Computed values

PET-OMat-S (machine-learned potential) gives the (001) Rh₂WO₆ surface (P4₂/mnm, #136) (13.5 Å film) a surface formation energy of 1.44 J/m². hybrid DFT (HSE06) gives Zr₆CN₄O (C2, #5) a calculated bandgap energy of 0.00 eV. DFT (r2SCAN) predicts that a neutral Hf_Fe center in HfFe₄Ge₂ (P4₂/mnm, #136) (28-atom cell) has a density of electronic states g(E) within roughly 0.4 eV on either side of the Fermi level of 0.573 states/eV per atom, a near-EF spin polarization of -24.28 %, a total spin moment per cell of 35.17 μB and a largest local spin magnetic moment μ_spin of 2.775 μB. DFT-PBEsol gives a vanadium-for-Sn substitution in LiNbO3-type zinc metastannate (R3c, #161) (1 in 8) (remark: doubtful: the k-mesh, or the interpolation on it, may be too coarse) a total spin moment per cell of 0.924 μB and a largest local spin magnetic moment μ_spin of 0.881 μB. DFT (LDA) gives a Cu_Pt center in SrPtAl₆ (P4/mmm, #123) (1 in 4) a density of electronic states g(E) within roughly 0.4 eV on either side of the Fermi level of 0.286 states/eV per atom. DFT (LDA) gives Pb₄CdSeS₂Te₂ (C2/m, #12) (remark: doubtful: it includes the strain energy of another functional's geometry) a formation energy per atom of -0.45 eV atom⁻¹. HISS+SOC gives the (010) La₃Al₄Ge₂ surface (C2/m, #12) (4.3 Å film) a calculated bandgap energy of 0.00 eV. hybrid DFT (HSE06) gives the (100) ScHfSn surface (P4/nmm, #129) (8.4 Å film) a density of electronic states g(E) within roughly 0.2 eV on either side of the Fermi level of 0.759 states/eV per atom. BLYP gives a Zn_Nb center in L12 NbRu₃ (1 in 8) (remark: doubtful: it includes the strain energy of another functional's geometry) a ΔE_sub of 1.65 eV. DFT-PBEsol gives Na₂BrCl (P4/mmm, #123) an ε(0) of 7.0. DFT (LDA) predicts that the (112̄0) Sc₄PdZnGa₂ surface (R3̄m, #166) (11.7 Å film) (remark: doubtful: it includes the strain energy of another functional's geometry) has a surface formation energy of 1.61 J/m². DFT (r2SCAN) predicts that a Fe_Si center in B20 cobalt monosilicide (P2₁3, #198) (1 in 16) (remark: doubtful: the moment doesn't fit the electron count, so bands are partly filled on this k-mesh) has a calculated ε(lowest unoccupied) − ε(highest occupied) of 0.000 eV.